Computed values

dihafnium silicide (space group I4/mcm, No. 140) / DFT-PBEsol / minimum eigenvalue of the electron-phonon resistivity tensor ρ_e-ph at 300 K 13.35 μΩ-cm / ρ_max/ρ_min over crystal directions 2.52 / electron-phonon resistivity at 77 K in the Ziman approximation 3.56 μΩ-cm / phonon-limited TCR at 300 K 0.366 % per K / Drude relaxation time at 300 K 16.7 fs / PBEsol plasma energy 3.62 eV
Pd2Ga (space group Pnma) / DFT (r2SCAN) / minimum eigenvalue of the electron-phonon resistivity tensor ρ_e-ph at 300 K 12.87 μΩ-cm
Ti₅N₂ (space group C2/c, No. 15) / DFT (r2SCAN) / minimum eigenvalue of the electron-phonon resistivity tensor ρ_e-ph at 300 K 66.74 μΩ-cm
β-Nb2N (space group P-31m) / DFT-PBEsol / minimum eigenvalue of the electron-phonon resistivity tensor ρ_e-ph at 300 K 22.39 μΩ-cm / ρ_max/ρ_min over crystal directions 1.28 / electron-phonon resistivity at 77 K in the Ziman approximation 3.23 μΩ-cm / phonon-limited TCR at 300 K 0.389 % per K / Drude relaxation time at 300 K 11.8 fs / PBEsol plasma energy 3.98 eV
Zr₂AlGe (space group P2₁/m, No. 11) / DFT (r2SCAN) / minimum eigenvalue of the electron-phonon resistivity tensor ρ_e-ph at 300 K 12.65 μΩ-cm
ScNiAl₂ (space group Cmcm, No. 63) / DFT (r2SCAN) / minimum eigenvalue of the electron-phonon resistivity tensor ρ_e-ph at 300 K 11.49 μΩ-cm
Ti3GeC (space group Cmcm) / DFT (r2SCAN) / minimum eigenvalue of the electron-phonon resistivity tensor ρ_e-ph at 300 K 16.77 μΩ-cm
Mg5Cd2In5 (space group C2/m) / DFT (r2SCAN) / minimum eigenvalue of the electron-phonon resistivity tensor ρ_e-ph at 300 K 12.64 μΩ-cm